DFT results

gamma-TiAl (space group P4/mmm) / PBEsol / clean-limit coherence length: 700 nm / product λ⟨ω²⟩ of EPC constant and mean square phonon frequency: 263 meV² / Fermi-surface variation of the superconducting energy gap Δ: 189 % / intrinsic London penetration depth: 48 nm / ω_ln: 21.4 meV